* junction between β-Al1.25In0.5Ga0.25O3 and β-In0.25Al0.75GaO3, coherently strained to (001)-oriented β-In0.25Al0.75GaO3: a dielectric-dependent hybrid with spin–orbit coupling (remark: this method failed a lab check: barrier for holes) hole barrier from the first layer into the second -0.071 eV
* SrHfO3/Ba0.5Pb0.5SnO3 on Ba0.5Pb0.5SnO3(001): a dielectric-dependent hybrid with spin–orbit coupling hole barrier from the first layer into the second -0.336 eV, theoretical first layer's gap 6.434 eV, theoretical second layer's gap 3.025 eV
* junction between Mg0.375Cd0.625Te and InSb, coherently strained to (110)-oriented InSb: HSE06 with spin–orbit coupling hole barrier from the first layer into the second -0.987 eV, theoretical first layer's gap 1.823 eV, theoretical second layer's gap 0.077 eV
* In0.3125Al0.3125Ga0.375As0.3125P0.6875/Zn0.6875Mg0.3125S0.1875Se0.8125 on Ge(110): HSE06 with spin–orbit coupling hole barrier from the first layer into the second 0.915 eV, theoretical first layer's gap 2.033 eV, theoretical second layer's gap 2.725 eV
* junction between SrTi0.75Hf0.25O3 and YScO3, coherently strained to (001)-oriented SrTiO3: a dielectric-dependent hybrid with spin–orbit coupling hole barrier from the first layer into the second 0.040 eV, theoretical first layer's gap 3.752 eV, theoretical second layer's gap 6.835 eV
* junction between Pb0.5Sr0.5TiO3 and LaLu0.25Al0.75O3, coherently strained to (001)-oriented SrTiO3: a dielectric-dependent hybrid with spin–orbit coupling hole barrier from the first layer into the second 0.803 eV, theoretical first layer's gap 2.535 eV, theoretical second layer's gap 6.045 eV
* junction between Pb0.5Ba0.5TiO3 and Sr0.5Pb0.5Sn0.25Ti0.75O3, coherently strained to (001)-oriented Sr0.5Pb0.5Sn0.25Ti0.75O3: a dielectric-dependent hybrid with spin–orbit coupling hole barrier from the first layer into the second 0.077 eV, theoretical first layer's gap 2.541 eV, theoretical second layer's gap 2.756 eV
* junction between CaZrO3 and BiScO3, coherently strained to (001)-oriented CaZrO3: a dielectric-dependent hybrid with spin–orbit coupling hole barrier from the first layer into the second -1.318 eV, theoretical first layer's gap 6.155 eV, theoretical second layer's gap 3.502 eV
* Hg0.375Cd0.625Te/In0.8125Ga0.1875Sb on InSb(110): HSE06 with spin–orbit coupling (remark: a layer has next to no gap) hole barrier from the first layer into the second -0.471 eV, theoretical first layer's gap 0.603 eV, theoretical second layer's gap -0.073 eV
* junction between YScO3 and CaHfO3, coherently strained to (001)-oriented CaHfO3: a dielectric-dependent hybrid with spin–orbit coupling hole barrier from the first layer into the second 0.569 eV, theoretical first layer's gap 6.534 eV, theoretical second layer's gap 6.698 eV
* junction between In0.1875Al0.625Ga0.1875N and Ga0.4375Al0.5625N, coherently strained to (10−10)-oriented GaN: HSE06 with spin–orbit coupling (remark: this method failed a lab check: barrier for holes) hole barrier from the first layer into the second 0.042 eV
* junction between Ge and Ga0.5625Al0.4375As, coherently strained to (110)-oriented Ge: HSE06 with spin–orbit coupling hole barrier from the first layer into the second 0.877 eV, theoretical first layer's gap 0.716 eV, theoretical second layer's gap 1.923 eV
* BaZr0.25Ti0.75O3/SrZr0.75Hf0.25O3 on BaZr0.25Ti0.75O3(001): a dielectric-dependent hybrid with spin–orbit coupling hole barrier from the first layer into the second 0.653 eV, theoretical first layer's gap 3.402 eV, theoretical second layer's gap 5.999 eV
* junction between PbTiO3 and CaSn0.75Hf0.25O3, coherently strained to (001)-oriented SrTiO3: a dielectric-dependent hybrid with spin–orbit coupling hole barrier from the first layer into the second 1.790 eV, theoretical first layer's gap 2.410 eV, theoretical second layer's gap 5.874 eV
* NaTaO3/SrHf0.5Ti0.5O3 on SrTiO3(001): a dielectric-dependent hybrid with spin–orbit coupling hole barrier from the first layer into the second -0.130 eV, theoretical first layer's gap 4.452 eV, theoretical second layer's gap 4.808 eV
* junction between GaN and Ga0.625In0.375N, coherently strained to (10−10)-oriented In0.1875Ga0.8125N: HSE06 with spin–orbit coupling (remark: this method failed a lab check: barrier for holes) hole barrier from the first layer into the second -0.184 eV